| crystal | symmetry | case | theory | remark | calculated band gap Eg [eV] | expt. |
|---|---|---|---|---|---|---|
| hexagonal Al2O3 | P63/mmc, no. 194 | in the unit cell of Ga2O3 | PBEsol | - | 3.18 | unstrained Al2O3 (phase not stated): band gap 8.7 eV |
| BaAlGaO4 | Cc | - | AK13 | - | 5.83 | - |
| cubic CuTiF6 | Fm-3m, no. 225 | - | MS1 | - | 0.00 | - |
| rhombohedral In3Sn2GeSb3 | R3, no. 146 | - | LDA | - | 0.00 | - |
| trigonal ZrPt2S2Te4 | P3m1, no. 156 | - | HSE06 | - | 0.00 | - |
| orthorhombic Ta2O5 | Cmmm, no. 65 | applied [001]–[100] shear of +4.5% | DSH | - | 4.63 | unstrained Ta2O5 (phase not stated): band gap 4.0 eV |
| rhombohedral ScGa2AlN4 | R-3m, no. 166 | in the unit cell of ScIn2AlN4 | LDA | - | 1.10 | - |
| tetragonal CaNbP | P4/nmm, no. 129 | - | HSE06 | - | 0.00 | - |
| TaWNb2S8 | P3m1 | - | vdW-DF-cx | - | 0.00 | - |
| tetragonal Ti4RuPd | P4/mmm, no. 123 | -3% biaxial strain in (001), no Poisson relaxation | LDA | - | 0.00 | - |
| MnTe2 | P63/mmc | - | r2SCAN+rVV10 | not the ground state | 0.00 | - |
| monoclinic BiAs3S6 | P21/m, no. 11 | - | MS1 | - | 1.06 | - |